r2SCAN run on cubic MgTi₃N₄ (space group Pm3̄m) finished: total magnetic moment per atom = 0.0 μB per atom
r2SCAN run on A15 Cr₃Ir finished: total magnetic moment per atom = 0.0 μB per atom
r2SCAN run on monoclinic NaBiCl₄ (space group P2/c) finished: total magnetic moment per atom = 0.0 μB per atom
r2SCAN run on triclinic Ag₈Zn₃CoSc₄F₂₈ (space group P1̄) (remark: the magnetic order is undecided) finished: total magnetic moment per atom = 0.1 μB per atom
r2SCAN run on LuScO2 (space group R-3m) finished: total magnetic moment per atom = 0.0 μB per atom
r²SCAN+D4 run on W2N3 (space group P63/mmc) finished: total magnetic moment per atom = 0.0 μB per atom
HSE06 run on LuAg4Ir3(SO4)8 (space group C2/m) finished: total magnetic moment per atom = 0.0 μB per atom
r²SCAN+rVV10 run on TbAgAl3 (space group I-4m2) (remark: 4f moments left out) finished: total magnetic moment per atom = 0.0 μB per atom
HSE06 run on Na3AgO2 (space group Ibam) finished: total magnetic moment per atom = 0.0 μB per atom
r2SCAN run on triclinic Ni₁₃Pt₂ (space group P1̄) finished: total magnetic moment per atom = 0.7 μB per atom
r²SCAN+D4 run on orthorhombic MoSeS (space group Pnma) finished: total magnetic moment per atom = 0.0 μB per atom
HSE06+D3 run on tetragonal KAg₂SbS₄ (space group I4̄2m) finished: total magnetic moment per atom = 0.0 μB per atom